Computed values

Calculations on CsIF [I4/mmm] with r2SCAN meta-GGA yield a mass per unit volume of 4.39 g/cm³ and a cohesion energy of 2.84 eV/atom.